Calculated properties

Formula, Space group, System, Method, Remark, A_iso(¹⁸³W) [MHz]
monoclinic HfO2, P21/c, "Si on Hf's site next to W on Hf's site, charge +1, spin 1/2, about C1 symmetry, nucleus: W with 7 O at 1.91 to 2.22 Å, part of the defect and with the most spin", DFT-HSE06, "transition-metal guests' couplings missed their lab check; much of the isotropic part may be the PAW potential's error; the PAW potential made test molecules' isotropic parts too large; the orbital term is left out, and may be large; the isotropic part lacks core polarization; in a test radical the isotropic part was over 25% off the all-electron value", -174
HZO, Pc, "complex of Zr-site Al and Hf-site W, polar orthorhombic phase, Hf and Zr in alternate (001) planes, charge 0, spin 1/2, about C1 symmetry, nucleus: W with 7 O at 1.91 to 2.25 Å, part of the defect and with the most spin", DFT-HSE06, "transition-metal guests' couplings missed their lab check; much of the isotropic part may be the PAW potential's error; the PAW potential made test molecules' isotropic parts too large; the orbital term is left out, and may be large; the isotropic part lacks core polarization; in a test radical the isotropic part was over 25% off the all-electron value", -181